Calculated properties

- Cs2RbInAs2 (cesium rubidium indium arsenide) (Ibam, no. 72): r2SCAN+rVV10 formation enthalpy -0.63 eV/atom
- (N2H6)Cl2 (Pa-3): r2SCAN+rVV10 formation enthalpy -0.54 eV/atom; vs experiment: formation enthalpy -367.4 kJ/mol (solid, 298 K)
- C15H18O2 (P-1): r2SCAN+rVV10 formation enthalpy -0.17 eV/atom
- RaGa2SiSe6 (P1, no. 1): r2SCAN+rVV10 formation enthalpy -1.05 eV/atom
- RbGa3Br8 (rubidium gallium bromide) (C2/m, no. 12): r2SCAN+rVV10 formation enthalpy -1.06 eV/atom
- intermetallic Zr2Pt2Bi (P4/mbm, no. 127): DFT-r2SCAN formation enthalpy -0.86 eV/atom
- Li2ZrSnSe4 (P2/m): DFT-r2SCAN formation enthalpy -1.22 eV/atom
- Sc4SiN3 (P63/mmc, no. 194): DFT-r2SCAN formation enthalpy -1.78 eV/atom
- Zr3NiSi2 (zirconium nickel silicide) (Pnma, no. 62): DFT-r2SCAN formation enthalpy -0.84 eV/atom
- Pd6Au5S (palladium gold sulfide) (Immm, no. 71): DFT-r2SCAN formation enthalpy -0.11 eV/atom
- LiBaCeCl6 (lithium barium cerium chloride) (P-31c, no. 163): r2SCAN+U formation enthalpy -2.58 eV/atom
- TlIn2AcBr6 (R3): r2SCAN+rVV10 formation enthalpy -1.35 eV/atom
- BaAuAl (P4/nmm): DFT-r2SCAN formation enthalpy -0.62 eV/atom
- intermetallic Zr4MnGa3 (Pmm2, no. 25): DFT-r2SCAN formation enthalpy -0.53 eV/atom
- AgHf4Te8 (silver hafnium telluride) (F-43m, no. 216): r2SCAN+rVV10 formation enthalpy -0.84 eV/atom
- Mg2Pt4B (magnesium platinum boride) (Cmmm, no. 65): DFT-r2SCAN formation enthalpy -0.64 eV/atom
- intermetallic Ir3Al4 (R-3m, no. 166): DFT-r2SCAN formation enthalpy -0.92 eV/atom
- NaZnFe2(PO4)3 (P212121, no. 19): r2SCAN+U formation enthalpy -2.26 eV/atom
- Sr6Ga3O (strontium gallium oxide) (Cmc21, no. 36): DFT-r2SCAN formation enthalpy -0.79 eV/atom
- MnRhSb6 (manganese rhodium antimonide) (C2/m, no. 12): r2SCAN+rVV10 formation enthalpy -0.24 eV/atom
- KCaCoH6 (potassium calcium cobalt hydride) (F-43m, no. 216): DFT-r2SCAN formation enthalpy -0.43 eV/atom
- Zr3Ni2Pd2Sb4 (Pm): DFT-r2SCAN formation enthalpy -0.67 eV/atom
- C2H8Mn2N2Se2 (Pbca): r2SCAN+rVV10 formation enthalpy -0.40 eV/atom
- NaMn2MoF8 (sodium manganese molybdenum fluoride) (Cmmm, no. 65): r2SCAN+U formation enthalpy -2.92 eV/atom